cubic Ca$_3$MgSe$_4$ (space group Pm$\bar{3}$m, #221) by PBEsol => birefringence (extraordinary less ordinary index) 0.000
cubic LiAlC (space group F$\bar{4}$3m, #216) by PBEsol => birefringence (extraordinary less ordinary index) 0.000
cubic SrSnO$_3$ by PBE => birefringence (extraordinary less ordinary index) 0.000